reaction MoCp2Cl2* → MoCp2Cl* + Cl* on Mo(110) precovered with 11.4 H per nm², in-plane cell area 1.75 nm² / RPBE//rev-vdW-DF2 (remark: an adsorbed state may be short-lived; the top lies below the separated reactants or products) / activation barrier relative to the adsorbed reactant -0.07 eV
free-standing (101) slab of tetragonal (P42/nmc) ZrO₂ with 6 cation layers, indexed with a = 3.6 Å, b = 3.6 Å, c = 5.2 Å, no adsorbates, Ca-doped in the first cation layer, 1 Ca on Zr sites and 1 O vacancy per 45 Å² cell / r²SCAN+rVV10 (remark: not checked against measurements) / mean bond-vector displacement upon doping in cation plane 1 from the face nearest the dopants 0.48 Å / mean bond-vector displacement upon doping in cation plane 2 from the face nearest the dopants 0.23 Å / mean bond-vector displacement upon doping in cation plane 3 from the face nearest the dopants 0.06 Å / mean bond-vector displacement upon doping in cation plane 4 from the face nearest the dopants 0.01 Å / mean bond-vector displacement upon doping in cation plane 5 from the face nearest the dopants 0.02 Å / mean bond-vector displacement upon doping in cation plane 6 from the face nearest the dopants 0.05 Å
θ-Al2O3 [C2/m], Ga on Al's site next to Mg on Al's site, charge 0, spin 1/2, on the Al site with 4 O at a mean 1.77 Å and the Al site with 6 O at a mean 1.93 Å, about C1 symmetry, nucleus: O with 2 Al at 1.72 to 1.73 Å and 1 Mg at 1.96 Å, 2.87 Å from the atom with the most spin / HSE06 hybrid DFT (remark: HSE06, which gave the structure, may spread the hole too far) / site-projected net spin of p character (PAW sphere) 0.029 electrons
hydroxylated bixbyite-phase Y₂O₃(111) with 3.1 × 10¹⁴ bridging OH per cm², band of the Si-O stretch of O bonded to Si and two Y (one mode per cell) at the reacting site after the step O-H* + SiMe3(NMe2) → O-SiMe3* + HNMe2, in-plane cell area of 1.9 nm² / DFT (PBEsol) (remark: not checked against measurements; the product may have lower forms) / integrated IR absorption intensity per cell, polarised along the surface normal 160 km/mol